First-principles data

HSE06 hybrid DFT predicts that Mn2VO4(OH) in Pnma has a calculated band gap of 2.80 eV.

r2SCAN meta-GGA gives YSc2IO8 in Cmmm a field gradient Vzz (Y) of 19.2 ×10²¹ V/m², a field gradient's asymmetry (Y) of 0.55, a field gradient Vzz (Sc) of -2.36 ×10²¹ V/m², a field gradient's asymmetry (Sc) of 0.10, a quadrupole coupling size (Sc) of 12.5 MHz and a highest NQR line (Sc) of 2.68 MHz.

r2SCAN meta-GGA gives Ba4Si23 in Pm-3n, no. 223 a wavelength (dip in reflectance) of 630 nm and a reflectance (dip in reflectance) of 27 %.

r²SCAN+rVV10 gives Y2PtTe in R-3m, no. 166 a volume of 26.7 Å³/atom.